Formula; Case; Method; Remark; Isotropic hyperfine parameter a for In-115 [MHz]; ¹¹⁵In hyperfine interaction along the principal axis of weakest coupling [MHz]; ¹¹⁵In A-tensor principal value (middle by absolute value) [MHz]; Principal value of A(¹¹⁵In) with the largest magnitude [MHz]
amorphous InGaZnO4 of low density (5.24 g/cm³); "In atom (neighbours O at 2.05, 2.06, 2.06 and 2.11 Å; nearest metal Zn at 3.15 Å; 3.94 Å from the defect) at an O vacancy with one H 2.5 Å away (charge 0; as H on metal; the missing O was bonded to 1 In, 1 Ga and 1 Zn; the metals nearest to the vacant site are In at 2.0 Å, Zn at 2.2 Å, In at 2.6 Å, Ga at 3.1 Å and Zn at 3.1 Å)"; LAK on r2SCAN geometries; "not checked against measurements; a learned potential made the glass; the isotropic part lacks core polarization; this form is never the stable one in HSE06"; 26.6; 25.7; 26.4; 27.8
amorphous multicomponent oxide with In, Ga and Zn cations in a mole ratio of 3:2:1; "In atom (neighbours O at 2.05, 2.10, 2.12, 2.14 and 2.19 Å; nearest metal Ga at 3.09 Å; 3.77 Å from the defect) at an O vacancy holding one H (charge 0; as H on metal; the missing O was bonded to 1 In, 1 Ga and 2 Zn; nearest metals Zn at 1.9 Å, Ga at 1.9 Å, Zn at 2.4 Å, In at 2.4 Å and Ga at 2.6 Å)"; LAK on r2SCAN geometries; "not checked against measurements; a learned potential made the glass; the isotropic part lacks core polarization; this form is never the stable one in HSE06"; 29.1; 27.0; 27.1; 33.2
amorphous In-Ga oxide (In:Ga = 1:2); "In atom (neighbours O at 2.14, 2.15, 2.20 and 2.22 Å; H at 2.42 Å; nearest metal Ga at 3.02 Å; 2.26 Å from the defect) with the most spin in its sphere at an O vacancy holding one H (charge 0; as H on metal; the missing O was bonded to 1 In and 3 Ga; nearest metals Ga at 1.4 Å, Ga at 2.2 Å, In at 2.3 Å, Ga at 2.7 Å and Ga at 3.3 Å)"; HSE06 on r2SCAN geometries; "not checked against measurements; a learned potential made the glass; it may ionize in a larger cell; this method's Ga and In couplings were 30 to 70% too small in two measured radicals; the isotropic part lacks core polarization; this form is never the stable one in HSE06"; 5879; 5801; 5803; 6031
amorphous multicomponent oxide with In, Ga and Zn cations in a mole ratio of 3:1:1; "In atom (neighbours O at 2.11, 2.14, 2.15, 2.17 and 2.21 Å; nearest metal In at 3.14 Å; 5.03 Å from the defect) at an O vacancy holding one H (charge 0; as H on metal; the missing O was bonded to 1 In and 3 Zn; nearest metals Zn at 2.0 Å, Zn at 2.0 Å, In at 2.2 Å, Zn at 2.8 Å and In at 3.0 Å)"; LAK on r2SCAN geometries; "not checked against measurements; a learned potential made the glass; it may ionize in a larger cell; the isotropic part lacks core polarization; this form is never the stable one in HSE06"; 105; 102; 102; 112
amorphous multicomponent oxide with In, Ga and Zn cations in a mole ratio of 5:1:6; "In atom (neighbours O at 2.09 and 2.14 Å; H at 2.02 Å; nearest metal Zn at 3.24 Å; 1.59 Å from the defect) with the most spin in its sphere at an O vacancy holding one H (charge 0; as H on metal; the missing O was bonded to 2 In and 2 Zn; nearest metals In at 1.6 Å, In at 2.1 Å, Zn at 2.3 Å, Zn at 3.1 Å and Zn at 3.5 Å)"; HSE06 on r2SCAN geometries; "not checked against measurements; a learned potential made the glass; it may ionize in a larger cell; this method's Ga and In couplings were 30 to 70% too small in two measured radicals; the isotropic part lacks core polarization; this form is never the stable one in HSE06"; 7521; 7428; 7432; 7703
amorphous multicomponent oxide with In, Ga and Zn cations in a mole ratio of 10:1:1; "In atom (neighbours O at 2.10, 2.15, 2.20, 2.25 and 2.63 Å; H at 1.98 Å; nearest metal Zn at 3.07 Å; 1.98 Å from the defect) at an O vacancy holding one H (charge 0; as H on metal; the missing O was bonded to 4 In; nearest metals In at 1.9 Å, In at 2.0 Å, In at 2.5 Å, In at 2.9 Å and In at 4.1 Å)"; HSE06 on r2SCAN geometries; "not checked against measurements; a learned potential made the glass; it may ionize in a larger cell; this method's Ga and In couplings were 30 to 70% too small in two measured radicals; the isotropic part lacks core polarization; this form is never the stable one in HSE06"; 642; 613; 617; 696
In₂O₃ with an amorphous structure; "In atom (neighbours O at 2.09, 2.11, 2.21, 2.23, 2.30 and 2.42 Å; nearest metal In at 3.06 Å; 4.39 Å from the defect) at an O vacancy holding one H (charge 0; as H on metal; the missing O was bonded to 4 In; nearest metals In at 2.4 Å, In at 2.5 Å, In at 2.5 Å, In at 2.5 Å and In at 2.6 Å)"; HSE06 on r2SCAN geometries; "not checked against measurements; a learned potential made the glass; it may ionize in a larger cell; this method's Ga and In couplings were 30 to 70% too small in two measured radicals; the isotropic part lacks core polarization; this form is never the stable one in HSE06"; 78.8; 76.0; 76.2; 84.4
amorphous multicomponent oxide with In, Ga and Zn cations in a mole ratio of 4:2:3; "In atom (neighbours O at 2.00, 2.05, 2.07 and 2.08 Å; nearest metal Ga at 3.17 Å; 2.9 Å from the defect) at an O vacancy holding one H (charge 0; as H on metal; the missing O was bonded to 2 In and 1 Zn; nearest metals Zn at 1.9 Å, In at 1.9 Å, In at 2.9 Å, In at 2.9 Å and Ga at 3.2 Å)"; LAK on r2SCAN geometries; "not checked against measurements; a learned potential made the glass; the isotropic part lacks core polarization; this form is never the stable one in HSE06"; -33.8; -32.8; -33.1; -35.7
amorphous In-Ga oxide (In:Ga = 1:1); "In atom (neighbours O at 2.11, 2.14, 2.19, 2.24, 2.27 and 2.40 Å; nearest metal Ga at 2.93 Å; 4.45 Å from the defect) at an O vacancy holding one H (charge 0; as H on metal; the missing O was bonded to 1 In and 2 Ga; nearest metals In at 2.1 Å, Ga at 2.1 Å, Ga at 2.2 Å, Ga at 3.1 Å and In at 3.4 Å)"; r2SCAN; "not checked against measurements; a learned potential made the glass; this method's Ga and In couplings were 30 to 70% too small in two measured radicals; the isotropic part lacks core polarization; this form is never the stable one in HSE06"; 77.3; 75.2; 75.4; 81.4
amorphous multicomponent oxide with In, Ga and Zn cations in a mole ratio of 1:2:1; "In atom (neighbours O at 2.11, 2.12, 2.14 and 2.18 Å; H at 1.98 Å; nearest metal Ga at 3.18 Å; 1.98 Å from the defect) at an O vacancy holding one H (charge 0; as H on metal; the missing O was bonded to 1 In, 1 Ga and 1 Zn; nearest metals Zn at 1.7 Å, Ga at 2.0 Å, In at 2.6 Å, Ga at 3.1 Å and Ga at 3.3 Å)"; r2SCAN; "not checked against measurements; a learned potential made the glass; it may ionize in a larger cell; this method's Ga and In couplings were 30 to 70% too small in two measured radicals; the isotropic part lacks core polarization; this form is never the stable one in HSE06"; 1145; 1121; 1124; 1191
amorphous multicomponent oxide with In, Ga and Zn cations in a mole ratio of 1:3:6; "In atom (neighbours O at 2.13, 2.14, 2.19 and 2.22 Å; nearest metal Zn at 3.23 Å; 2.28 Å from the defect) with the most spin in its sphere at an O vacancy holding one H (charge 0; as H on metal; the missing O was bonded to 3 In and 1 Zn; nearest metals Zn at 2.3 Å, In at 2.3 Å, In at 2.3 Å, In at 2.6 Å and In at 3.0 Å)"; LAK on r2SCAN geometries; "not checked against measurements; a learned potential made the glass; it may ionize in a larger cell; the isotropic part lacks core polarization; this form is never the stable one in HSE06"; 4969; 4926; 4933; 5048
amorphous indium-gallium oxide (2:1 In:Ga); "In atom (neighbours O at 2.07, 2.12, 2.15, 2.24 and 2.36 Å; nearest metal Ga at 2.97 Å; 2.45 Å from the defect) at an O vacancy holding one H (charge 0; as H on metal; the missing O was bonded to 2 In and 2 Ga; nearest metals In at 1.8 Å, Ga at 2.1 Å, In at 2.5 Å, Ga at 2.9 Å and In at 3.0 Å)"; LAK on r2SCAN geometries; "not checked against measurements; a learned potential made the glass; it may ionize in a larger cell; the isotropic part lacks core polarization; this form is never the stable one in HSE06"; 1065; 1004; 1006; 1184
amorphous multicomponent oxide with In, Ga and Zn cations in a mole ratio of 1:1:2; "In atom (neighbours O at 2.14, 2.16, 2.19, 2.24 and 2.46 Å; H at 1.87 Å; nearest metal Zn at 2.97 Å; 1.87 Å from the defect) at an O vacancy holding one H (charge 0; as H on metal; the missing O was bonded to 3 In and 1 Zn; nearest metals Zn at 1.9 Å, In at 2.0 Å, In at 2.3 Å, In at 2.6 Å and Zn at 3.7 Å)"; HSE06 on r2SCAN geometries; "not checked against measurements; a learned potential made the glass; it may ionize in a larger cell; this method's Ga and In couplings were 30 to 70% too small in two measured radicals; the isotropic part lacks core polarization; this form is never the stable one in HSE06"; 1247; 1213; 1214; 1313
amorphous multicomponent oxide with In, Ga and Zn cations in a mole ratio of 1:4:1; "In atom (neighbours O at 2.11, 2.13, 2.16, 2.23, 2.24 and 2.27 Å; nearest metal Ga at 3.03 Å; 5.25 Å from the defect) at an O vacancy (charge +1; the missing O was bonded to 2 Ga and 1 Zn; nearest metals Ga at 1.7 Å, Ga at 2.5 Å, Zn at 2.6 Å, Ga at 2.9 Å and Ga at 3.5 Å)"; HSE06 on r2SCAN geometries; "not checked against measurements; a learned potential made the glass; it may ionize in a larger cell; this method's Ga and In couplings were 30 to 70% too small in two measured radicals; the isotropic part lacks core polarization; this form is never the stable one in HSE06"; 93.0; 92.0; 92.0; 97.0
amorphous indium-zinc oxide (1:1 In:Zn); "In atom (neighbours O at 2.07, 2.08, 2.12, 2.14 and 2.18 Å; nearest metal Zn at 3.00 Å; 4.43 Å from the defect) at an O vacancy holding one H (charge 0; as H on metal; the missing O was bonded to 2 In and 1 Zn; nearest metals Zn at 1.9 Å, In at 2.1 Å, In at 2.9 Å, In at 3.2 Å and In at 3.4 Å)"; r2SCAN; "not checked against measurements; a learned potential made the glass; it may ionize in a larger cell; this method's Ga and In couplings were 30 to 70% too small in two measured radicals; the isotropic part lacks core polarization; this form is never the stable one in HSE06"; 133; 130; 130; 139